Computed values

| Crystal | Symmetry | Case | Theory | Remark | Result |
|---|---|---|---|---|---|
| WMoSe4 | - | sheet, +1.6% biaxial strain in its plane | PET-OMat-S (machine-learned potential) | - | strain energy 6.395 meV atom⁻¹; mean in-plane 2D stress (positive = tensile) 1.962 N/m |
| cubic barium titanate | #221 | +2% biaxial strain in the (111) plane, other dimensions held | MACE-MPA-0+D3(BJ) (machine-learned potential) | - | strain energy 13.47 meV atom⁻¹; average in-plane normal stress (+ tensile, − compressive) 7.972 GPa |
| tetragonal SrCaPbTiO6 | #82 | -2.25% biaxial strain in the (001) plane | DFT-PBEsol | - | strain energy 10.67 meV atom⁻¹; average in-plane normal stress (+ tensile, − compressive) -6.176 GPa |
| CoNiCu | I4mm | -2% biaxial strain in the (100) plane | DFT-PBEsol | doubtful | strain energy 11.16 meV atom⁻¹ |
| fluorite-type CoSi2 | Fm-3m | +2% uniaxial strain along [111] | GFN1-xTB (tight binding) | - | strain energy 2.346 meV atom⁻¹; σ_uniaxial (tensile > 0) 2.643 GPa |
| orthorhombic zirconia | #29 | -2% biaxial strain in the (001) plane | PET-MAD-S 1.6 (machine-learned potential) | - | strain energy 13.06 meV atom⁻¹; average in-plane normal stress (+ tensile, − compressive) -9.527 GPa |
| cubic barium stannate | #221 | +1% uniaxial strain along [111], other dimensions held | rigid-ion Morse (force field) | - | strain energy 1.224 meV atom⁻¹; σ_uniaxial (tensile > 0) 2.771 GPa |
| alpha-NaOH | Cmcm | +3.6% shear strain between [100] and [010] | PET-OMAD-S+D3(BJ) (machine-learned potential) | - | strain energy -1.485 meV atom⁻¹; shear stress τ -0.515 GPa |
| trigonal In3NAsSb | #156 | +1.6% biaxial strain in the (0001) plane, other dimensions held | PET-MAD-S 1.6 (machine-learned potential) | - | strain energy 4.972 meV atom⁻¹; average in-plane normal stress (+ tensile, − compressive) 1.887 GPa |
| α-cristobalite silica | #92 | +2.25% shear strain between [110] and [001] | BKS (force field) | - | strain energy 1.491 meV atom⁻¹; shear stress τ 1.611 GPa |
| trigonal ordered Hf0.5Ti0.5S2 | #164 | +1% biaxial strain in the (0001) plane | PBE+D3(BJ) | - | strain energy 1.774 meV atom⁻¹; average in-plane normal stress (+ tensile, − compressive) 1.658 GPa |
| ScInN2 | P-3m1 | +1.2% uniaxial strain along [0001] | PET-MAD-S 1.6 (machine-learned potential) | - | strain energy 1.990 meV atom⁻¹; σ_uniaxial (tensile > 0) 4.356 GPa |
| rhombohedral graphite (carbon) | #166 | +1% biaxial strain in the (0001) plane | r²SCAN+rVV10 | - | strain energy 6.647 meV atom⁻¹; average in-plane normal stress (+ tensile, − compressive) 12.25 GPa |
| tetragonal niobium dioxide | #88 | +1.5% biaxial strain in the (001) plane | MACE-MPA-0 (machine-learned potential) | - | strain energy 4.315 meV atom⁻¹; average in-plane normal stress (+ tensile, − compressive) 3.764 GPa |
| monoclinic ordered Mg0.5Zn0.5O | #8 | +3% uniaxial strain along [001] | rigid-ion Morse (force field) | - | strain energy 3.421 meV atom⁻¹; σ_uniaxial (tensile > 0) 3.166 GPa |
| monoclinic LiScAs2O7 | #5 | +1.2% uniaxial strain along [100] | PET-OMAD-S (machine-learned potential) | - | strain energy 0.537 meV atom⁻¹; σ_uniaxial (tensile > 0) 1.138 GPa |